First-principles data

Ba2IrTaO6 (Fm-3m) by r²SCAN → optical dielectric constant 6.01
cubic TlPbLuF<sub>6</sub> (F-43m) by r²SCAN → optical dielectric constant 2.54, frequency of the softest optical mode at the Brillouin-zone center -83 cm-1, max. Gamma-point phonon frequency (incl. LO/TO splitting) 535 cm-1
rhombohedral CaSnP<sub>2</sub>Se<sub>6</sub> (R3) by r²SCAN → optical dielectric constant 6.82, frequency of the softest optical mode at the Brillouin-zone center 33 cm-1, max. Gamma-point phonon frequency (incl. LO/TO splitting) 478 cm-1
orthorhombic Sm<sub>3</sub>NbO<sub>7</sub> (Ama2) by r²SCAN → optical dielectric constant 4.53, frequency of the softest optical mode at the Brillouin-zone center 57 cm-1, max. Gamma-point phonon frequency (incl. LO/TO splitting) 828 cm-1, mean polar phonon frequency 117 cm-1